Simulation summary

crystal  symmetry  system  theory  remark  result
TaVP2O10  P4mm  -  PBEsol  -  static dielectric constant 14
RbZn2BO3Br2  R32  Ga_Zn center, 1 in 8  r2SCAN0  doubtful: the result may have an error that comes from the set-up or the analysis  largest spin moment on one atom 0.208 μB
Pb3Hf2SnO9  P3m1  neutral Va_Hf center (site 1 of 2), 30-atom cell  PBEsol  doubtful: the moment doesn't fit the electron count, so bands are partly filled on this k-mesh  net spin moment of the cell 2.855 μB; largest spin moment on one atom 0.926 μB
LaNb2Al4  I4/mmm  (100) surface, 3.5 Å film  r2SCAN+SOC  -  density of states within about 0.2 eV of the Fermi level 1.194 states/eV per atom
PdCu5Zn6  Cmmm  neutral C_i center, 36-atom cell  HSEsol  -  density of states within about 0.4 eV of the Fermi level 0.222 states/eV per atom
Mg3Al13  Amm2  Cd_Mg center (next to 10 Al and 2 Mg), 1 in 6  r2SCAN+rVV10  -  density of states within about 0.4 eV of the Fermi level 0.323 states/eV per atom
In4PAs3  R-3m  (11-20) surface, 7.9 Å film  r2SCAN  -  work function 4.9 eV
Sn2SiN4  Imma  -  HSE06  -  calculated band gap 2.2 eV
cobalt phosphosulfide  P21/c  (100) slab, 10.7 Å film  r2SCAN  -  ionization energy 5.3 eV
MnAu8Cu2  -  (110) thin film, about 8 Å thick (on the ordered crystal's own axes), with Hg for the outermost Au  r2SCAN  -  net magnetic moment 0.4 μB/atom
SnGe2SiSe8  P2  In_Ge center (site 2 of 2), 1 in 8  BEEF-vdW  doubtful: the moment doesn't fit the electron count, so bands are partly filled on this k-mesh  net spin moment of the cell 0.801 μB; largest spin moment on one atom 0.065 μB
Y2RhAl4Ge2  I4/mmm  (100) slab, 4.2 Å film  WC  doubtful: it includes the strain energy of another functional's geometry  surface energy 1.5 J/m2
silicon-III  -  Co_Si center, 1 in 64  rVV10  doubtful: it includes the strain energy of another functional's geometry  substitution energy 0.7 eV
ScAg2InO4  P-3m1  (10-10) slab, 11.2 Å film  HSE06  -  electron affinity 4.1 eV
MgAuF5  P-1  neutral Va_F center (site 1 of 3), 28-atom cell  PBEsol  -  mean outward shift of the defect site's first shell of neighbours 0.069 Å; largest shift of a host atom 1.112 Å
InAsF6  R-3  -  r2SCAN  -  volume 15 Å³/atom
Sr3Cu2Sn7  P2/m  neutral Va_Sr center (next to 4 Cu and 10 Sn), 24-atom cell, from the pure elements  PBEsol  -  formation energy 2.9 eV
NiPt3Ge2  Pmc21  -  SOGGA  doubtful: it relaxed to a cell whose proportions differ from the given one's by over 8%  formation energy -0.4 eV/atom
selenium dioxide  Pmc21  Pb_Se center (site 2 of 2), 6.25% Pb  HSE06  doubtful  calculated widest gap near the Fermi level 1.967 eV
AgAl5  P-3m1  (10-10) slab, 9.9 Å film  HSE06  doubtful: it includes the strain energy of another functional's geometry  surface energy 0.9 J/m2
HfTiMnRh  P4mm  (110) slab, 4.4 Å film  PET-OMat-S (machine-learned potential)  -  surface energy 1.9 J/m2
Ba2Sc2O5  P4/mmm  Ti_Sc center, 1 in 8  HSE06  doubtful  net spin moment of the cell 0.500 μB; largest spin moment on one atom 0.079 μB
blue gold (AuIn2)  -  Hg_In center, 1 in 16  r2SCAN  -  lattice constant a 6.571 Å; mean distance from the doped site to its 4 nearest neighbours 2.901 Å; change in volume per atom 0.248 %
Ga7P2As5  Cm  neutral As_P center (site 2 of 2), 28-atom cell, from the pure elements  HSE06  doubtful: it includes the strain energy of another functional's geometry  formation energy 0.1 eV
LaCN2F  Cmcm  Ti_La center, 1 in 6  HISS  -  calculated widest gap near the Fermi level 3.900 eV; calculated gap between filled and empty levels 3.900 eV; net spin moment of the cell 1 μB; largest spin moment on one atom 0.840 μB
Pd7InGe2  I4/mmm  (100) slab, 8.0 Å film  PBEsol  -  work function 4.6 eV
CuAgAu2In2Al2Te8  C2  -  HSE06  -  energy of mixing from CuAuInAlTe4 and AgAuInAlTe4 in the I-4 structure 2.504 meV/atom
BeZn4S5  R3m  (11-20) slab, 3.7 Å film  r2SCAN  -  electron affinity 2.9 eV
InSeF  C2/m  sheet, 1 layer  r2SCAN+D3(BJ)  -  formation energy -1.5 eV/atom
Hf3FeCo2  P-3m1  neutral Co_Hf center (next to 4 Co and 4 Fe), 36-atom cell  r2SCAN  -  mean outward shift of the defect site's first shell of neighbours 0.031 Å; largest shift of a host atom 0.145 Å
rhombohedral perovskite LaCuO3  -  Lu_La center, 1 in 8  HSE06  -  density of states within about 0.4 eV of the Fermi level 0.186 states/eV per atom
HBiSe2O6  -  neutral Va_Se center (site 1 of 2) in a sheet, 30-atom cell  optB86b-vdW  doubtful  ionization energy 5.8 eV